First-principles data

We ran r2SCAN meta-GGA on G-phase Sc6Ni16Si7 and found that its mass density is 6.38 g/cm³, its cohesive energy per atom is 5.29 eV per atom and its density of states at the Fermi energy is 0.657 per eV per atom. When Zn2HfO4 (C2/m) is calculated with r2SCAN meta-GGA, the static ε_r is 15. We ran r2SCAN+rVV10 on strontium calcium oxide (SrCa3O4) (Pm-3m) and found that its G is 76 GPa and its modulus of elasticity in tension is 186 GPa. We ran G0W0 with spin-orbit coupling on potassium gold oxide (K7Au3O2) (I4/mmm) and found that its calculated band gap E_g is 1.8 eV.